Computed values

| Crystal | Space group | Method | Result |
|---|---|---|---|
| AgSbOSe | P4/nmm | DFT-HSE06 | theoretical direct band gap 1.29 eV; theoretical band gap including spin-orbit coupling 0.64 eV; theoretical minimum direct band gap with spin-orbit coupling 1.16 eV |
| ZrFeZn4 | F-43m | DFT-r2SCAN | nearest-neighbour spacing d(Zn–Zn) 2.49 Å; closest Fe–Zn contact distance 2.93 Å; closest Zr–Zn contact distance 2.93 Å |
| UBaCl₆ | R3̄ | r2SCAN+U | closest U–Cl contact distance 2.64 Å; closest Ba–Cl contact distance 3.09 Å |
| Mg4Pt3Au | P4/mmm | DFT-r2SCAN | PDOS(EF) of platinum 5d orbitals per eV per atom of Pt 0.12; PDOS(EF) of gold 5d orbitals per eV per atom of Au 0.052 |
| IrRh₅Ti₂ | Amm2 | DFT-r2SCAN | reflectivity for light of wavelength 450 nm 68 %; reflectivity for light of wavelength 550 nm 65 %; reflectivity for light of wavelength 633 nm 61 %; reflectivity for light of wavelength 650 nm 60 % |
| Sr₅As₂P₆ | C2/m | r2SCAN+rVV10 | avg. Bader charge (Sr) 1.44 e; avg. Bader charge (As) -1.15 e; avg. Bader charge (P) -0.81 e |
| CaLaIrZn | Amm2 | DFT-r2SCAN | C44 27.3 GPa; C55 23.3 GPa; C66 29.8 GPa |
| In₂Pd₃Zr | P3̄m1 | DFT-r2SCAN | PDOS(EF) of zirconium 4d orbitals per eV per atom of Zr 1.12; PDOS(EF) of palladium 4d orbitals per eV per atom of Pd 0.26; PDOS(EF) of indium 5s orbitals per eV per atom of In 0.054; PDOS(EF) of indium 5p orbitals per eV per atom of In 0.39 |
| Y₃BBi | Pm3̄m | r2SCAN+rVV10 | 400–700 nm absorption cross section per volume of a sphere in water in the small-particle limit 14 μm²/μm³; 700–1350 nm absorption cross section per volume of a sphere in water in the small-particle limit 5.8 μm²/μm³ |
| PtV₃Nb₂ | P6₃/mmc | DFT-r2SCAN | modulus of rigidity 91.0 GPa; Young's modulus E 240 GPa; negative ratio of transverse to axial strain 0.32; density 9.66 g/cm³; bulk modulus of elasticity 219 GPa; universal anisotropy index (5G_V/GR + KV/KR − 6) 0.08 |
| IrCoTaMg | F4̄3m | DFT-r2SCAN | bare plasma frequency ωpl 2.95 eV; RMS Fermi velocity 3.86 ×10⁵ m/s; ρ·λ 23.4 ×10⁻¹⁶ Ω m² |
| Sn₄Al₂Y₃ | C2/m | DFT-r2SCAN | reflectivity for light of wavelength 450 nm 55 %; reflectivity for light of wavelength 550 nm 54 %; reflectivity for light of wavelength 633 nm 53 %; reflectivity for light of wavelength 650 nm 53 % |
| SnAu₇Ba₂ | P4̄m2 | DFT-r2SCAN | Im ε_inter at ħω = 3 eV 7.6; Im ε_inter at ħω = 5 eV 6.1 |
| Pt₆TiHf | P4/mmm | DFT-r2SCAN | Hf 5d orbital occupancy per atom 2.9; occupied Hf 5d band centre relative to EF -4.52 eV; Ti 3d orbital occupancy per atom 2.7; occupied Ti 3d band centre relative to EF -3.63 eV; Pt 5d orbital occupancy per atom 8.9; occupied Pt 5d band centre relative to EF -4.24 eV |
| MoCuO₄ | Cmcm | r2SCAN+U | net spin moment 0.0 μ_B/atom |
| CoZnF₆ | R3̄ | r2SCAN+U | closest Co–F contact distance 1.79 Å; closest Zn–F contact distance 2.01 Å |